{"formula": "trigonal B3NP2", "sg": "#156", "xc": "PBEsol", "remark": "without LO-TO splitting", "highest Γ-point phonon frequency [1/cm]": 979}
{"formula": "GaCu2Ag", "sg": "P4/mmm", "xc": "PET-OMat-S (machine-learned potential)", "remark": "without LO-TO splitting", "highest Γ-point phonon frequency [1/cm]": 200}
{"formula": "tetragonal Sn3Pb5", "sg": "#123", "xc": "PET-OMat-S (machine-learned potential)", "remark": "without LO-TO splitting", "highest Γ-point phonon frequency [1/cm]": 94}
{"formula": "monoclinic Cu3Ag5", "sg": "#10", "xc": "PBEsol", "remark": "without LO-TO splitting", "highest Γ-point phonon frequency [1/cm]": 220}
{"formula": "tetragonal Sn2InPd4Sb", "sg": "#139", "xc": "PET-OMat-S (machine-learned potential)", "remark": "without LO-TO splitting", "highest Γ-point phonon frequency [1/cm]": 157}
{"formula": "triclinic CdSnGe2As4", "sg": "#1", "xc": "PET-OMat-S (machine-learned potential)", "remark": "without LO-TO splitting", "highest Γ-point phonon frequency [1/cm]": 242}
{"formula": "hexagonal VNbNa2S4", "sg": "#187", "xc": "r2SCAN", "remark": "without LO-TO splitting", "highest Γ-point phonon frequency [1/cm]": 429}
{"formula": "trigonal Pu2O2S (plutonium(III) oxysulfide)", "sg": "#164", "case": "uniaxial [0001] strain of +0.8%", "xc": "r2SCAN", "remark": "without LO-TO splitting", "highest Γ-point phonon frequency [1/cm]": 403}